In_Sn in rutile SnO2 was studied in DD-RSH-CAM, where its off-center displacement of In (charge state +1) equals 0.27 Å.